Calculated properties

## CsPdBr3 (C2/c), (1 1 0) surface, 6.3 Å film
DFT-PBEsol results
ionization energy: 5.06 eV